DFT results

Task: estimate the DFT-r2SCAN result for Ca migration by the vacancy mechanism in Ni2Al3 [P-3m1] (on Al's site, paired with a vacancy of Al, rich limits set by the pure elements or spontaneous vacancies, ignoring other compounds) (remark: this method missed its lab check; diffusion in real samples may be far faster).
Answer: activation energy of diffusion with equilibrium vacancies (Ni-rich) 2.72 eV and activation energy of diffusion with equilibrium vacancies (Al-rich) 3.79 eV

Q: What does RPBE on r²SCAN geometries give for vacancy-mediated migration of Y in Sc-Al compound ScAl [Pm-3m] (initial Y substitution on the Al sublattice with an Al vacancy, most stable pair places Y on a Sc site, chemical-potential bounds set by the pure elements or zero vacancy formation energy, no other compounds considered) (remark: the same calculation in r2SCAN missed its lab check; the whole cell distorts, so it may depend on the cell's size; an upper bound; diffusion in real samples may be far faster)?
A: The activation energy of diffusion with equilibrium vacancies (Sc-rich) is 2.60 eV and the activation energy of diffusion with equilibrium vacancies (Al-rich) is 3.47 eV.

Q: What does PBEsol on r²SCAN geometries give for Hf migration by the vacancy mechanism in TiN [Fm-3m] (on Ti's site, paired with a vacancy of Ti, rich limits set by the pure elements or spontaneous vacancies, ignoring other compounds) (remark: the same calculation in r2SCAN missed its lab check; diffusion in real samples may be far faster)?
A: The activation energy of diffusion with equilibrium vacancies (Ti-rich) is 7.17 eV and the activation energy of diffusion with equilibrium vacancies (N-rich) is 4.63 eV.

Q: What does RPBE on r²SCAN geometries give for vacancy-mediated migration of Bi in tungsten carbide (WC) [P-6m2] (W sublattice, paired with V_W, rich limits at the elemental references or the onset of spontaneous vacancy formation, other compounds not considered) (remark: the same calculation in r2SCAN missed its lab check; diffusion in real samples may be far faster)?
A: The activation energy of diffusion with equilibrium vacancies (W-rich) is 9.18 eV and the activation energy of diffusion with equilibrium vacancies (C-rich) is 8.78 eV.

Task: estimate the RPBE on r²SCAN geometries result for vacancy-mediated migration of K in titanium nitride (Ti2N) [P42/mnm] (Ti sublattice, paired with V_Ti, rich limits at the elemental references or the onset of spontaneous vacancy formation, other compounds not considered) (remark: the same calculation in r2SCAN missed its lab check; diffusion in real samples may be far faster).
Answer: activation energy of diffusion with equilibrium vacancies (Ti-rich) 5.01 eV and activation energy of diffusion with equilibrium vacancies (N-rich) 3.23 eV

Q: What does DFT-r2SCAN give for vacancy-mediated migration of Sc in molybdenum carbide (Mo2C) [Pbcn] (Mo-site substitution plus Mo vacancy, a < c < b cell convention, element-rich limits at the elemental phases or spontaneous vacancy onset, ignoring other compounds) (remark: this method missed its lab check; diffusion in real samples may be far faster)?
A: The activation energy of diffusion with equilibrium vacancies (Mo-rich) is 5.09 eV and the activation energy of diffusion with equilibrium vacancies (C-rich) is 4.84 eV.

Task: estimate the optB86b-vdW on r²SCAN geometries result for vacancy-mediated migration of vanadium in Ru-Al compound Ru2Al3 [I4/mmm] (Ru sublattice, paired with V_Ru, rich limits at the elemental references or the onset of spontaneous vacancy formation, other compounds not considered) (remark: the same calculation in r2SCAN missed its lab check; an upper bound; diffusion in real samples may be far faster).
Answer: activation energy of diffusion with equilibrium vacancies (Ru-rich) 5.36 eV and activation energy of diffusion with equilibrium vacancies (Al-rich) 3.69 eV

Q: What does PBEsol on r²SCAN geometries give for vacancy-mediated migration of In in titanium boride (TiB2) [P6/mmm] (Ti sublattice, paired with V_Ti, rich limits at the elemental references or the onset of spontaneous vacancy formation, other compounds not considered) (remark: the same calculation in r2SCAN missed its lab check; may not be converged with the cell's size; diffusion in real samples may be far faster)?
A: The activation energy of diffusion with equilibrium vacancies (Ti-rich) is 11.16 eV and the activation energy of diffusion with equilibrium vacancies (B-rich) is 7.77 eV.

Task: estimate the optB86b-vdW on r²SCAN geometries result for vacancy-mediated migration of La in nickel silicide (NiSi2) [Fm-3m] (Si sublattice, paired with V_Si, rich limits at the elemental references or the onset of spontaneous vacancy formation, other compounds not considered) (remark: the same calculation in r2SCAN missed its lab check; an upper bound; diffusion in real samples may be far faster).
Answer: activation energy of diffusion with equilibrium vacancies (Ni-rich) -0.88 eV and activation energy of diffusion with equilibrium vacancies (Si-rich) -0.39 eV

Task: estimate the DFT-r2SCAN result for vacancy-mediated migration of Sc in iridium oxide (IrO2) [P42/mnm] (Ir sublattice, paired with V_Ir, rich limits at the elemental references or the onset of spontaneous vacancy formation, other compounds not considered) (remark: this method missed its lab check; diffusion in real samples may be far faster).
Answer: activation energy of diffusion with equilibrium vacancies (Ir-rich) 8.69 eV and activation energy of diffusion with equilibrium vacancies (O-rich) 5.83 eV

Task: estimate the RPBE on r²SCAN geometries result for vacancy-mediated migration of Al in tantalum nitride (TaN) [P-62m] (Ta sublattice, paired with V_Ta, rich limits at the elemental references or the onset of spontaneous vacancy formation, other compounds not considered) (remark: the same calculation in r2SCAN missed its lab check; may not be converged with the cell's size; diffusion in real samples may be far faster).
Answer: activation energy of diffusion with equilibrium vacancies (Ta-rich) 5.94 eV and activation energy of diffusion with equilibrium vacancies (N-rich) 3.97 eV

Task: estimate the RPBE on r²SCAN geometries result for vacancy-mediated migration of Ca in iridium silicide (IrSi) [Pnma] (Si-substitutional, in a pair with V_Si, axes chosen so that c > a > b, rich limits at Δμi = 0 or zero vacancy formation energy, whichever is reached first, without other compounds) (remark: the same calculation in r2SCAN missed its lab check; the whole cell distorts, so it may depend on the cell's size; may not be converged with the cell's size; an upper bound; diffusion in real samples may be far faster).
Answer: activation energy of diffusion with equilibrium vacancies (Ir-rich) 2.23 eV and activation energy of diffusion with equilibrium vacancies (Si-rich) 3.56 eV

Q: What does optB86b-vdW on r²SCAN geometries give for vacancy-mediated migration of Cu in ruthenium silicide (RuSi) [Pm-3m] (Si sublattice, paired with V_Si, rich limits at the elemental references or the onset of spontaneous vacancy formation, other compounds not considered) (remark: the same calculation in r2SCAN missed its lab check; may not be converged with the cell's size; diffusion in real samples may be far faster)?
A: The activation energy of diffusion with equilibrium vacancies (Ru-rich) is 2.25 eV and the activation energy of diffusion with equilibrium vacancies (Si-rich) is 2.86 eV.

Q: What does RPBE on r²SCAN geometries give for vacancy-mediated migration of Ir in niobium nitride (Nb4N3) [I4/mmm] (Nb sublattice, paired with V_Nb, rich limits at the elemental references or the onset of spontaneous vacancy formation, other compounds not considered) (remark: the same calculation in r2SCAN missed its lab check; diffusion in real samples may be far faster)?
A: The activation energy of diffusion with equilibrium vacancies (Nb-rich) is 4.28 eV and the activation energy of diffusion with equilibrium vacancies (N-rich) is 2.91 eV.

Task: estimate the RPBE on r²SCAN geometries result for vacancy-mediated migration of Ru in niobium silicide (NbSi2) [P6222] (Nb sublattice, paired with V_Nb, rich limits at the elemental references or the onset of spontaneous vacancy formation, other compounds not considered) (remark: the same calculation in r2SCAN missed its lab check; an upper bound; diffusion in real samples may be far faster).
Answer: activation energy of diffusion with equilibrium vacancies (Nb-rich) 8.12 eV and activation energy of diffusion with equilibrium vacancies (Si-rich) 6.54 eV

Q: What does DFT-r2SCAN give for vacancy-mediated migration of Pd in Rh-Al compound RhAl [Pm-3m] (Al sublattice, paired with V_Al, rich limits at the elemental references or the onset of spontaneous vacancy formation, other compounds not considered) (remark: this method missed its lab check; may not be converged with the cell's size; an upper bound; diffusion in real samples may be far faster)?
A: The activation energy of diffusion with equilibrium vacancies (Rh-rich) is 3.32 eV and the activation energy of diffusion with equilibrium vacancies (Al-rich) is 5.11 eV.

Q: What does optB86b-vdW on r²SCAN geometries give for vacancy-mediated migration of Sb in Ti3SiC2 [P63/mmc] (replacing silicon, with a silicon-site vacancy as its partner) (remark: the same calculation in r2SCAN missed its lab check; diffusion in real samples may be far faster)?
A: The activation energy of diffusion with equilibrium vacancies (against bulk Si) is 2.97 eV.

Q: What does RPBE on r²SCAN geometries give for vacancy-mediated migration of Sb in molybdenum silicide (Mo3Si) [Pm-3n] (Mo sublattice, paired with V_Mo, rich limits at the elemental references or the onset of spontaneous vacancy formation, other compounds not considered) (remark: the same calculation in r2SCAN missed its lab check; an upper bound; diffusion in real samples may be far faster)?
A: The activation energy of diffusion with equilibrium vacancies (Mo-rich) is 3.32 eV and the activation energy of diffusion with equilibrium vacancies (Si-rich) is 2.92 eV.

Task: estimate the optB86b-vdW on r²SCAN geometries result for vacancy-mediated migration of Be in molybdenum carbide (MoC) [P-6m2] (C sublattice, paired with V_C, rich limits at the elemental references or the onset of spontaneous vacancy formation, other compounds not considered) (remark: the same calculation in r2SCAN missed its lab check; diffusion in real samples may be far faster).
Answer: activation energy of diffusion with equilibrium vacancies (Mo-rich) 3.62 eV and activation energy of diffusion with equilibrium vacancies (C-rich) 4.07 eV